DFT results

Task: estimate the r²SCAN result for a Hᵢ-V(O) pair in Si₂N₂O (space group No. 36) (charge -1, atom: N with 3 Si at 1.69 to 2.02 Å, 2.6 Å from the defect).
Answer: N Bader charge q (ground state) -2.26 e and Bader charge difference Δq of N (defective minus pristine crystal) 0.05 e

Task: estimate the ωB97M-V//ωB97X-D3(BJ) result for gaseous AgO (name: silver monoxide) (remark: not checked against measurements).
Answer: vertical ionization potential 9.01 eV, adiabatic IP 8.81 eV, vertical first electron affinity 1.11 eV and vertical detachment energy of the anion 1.21 eV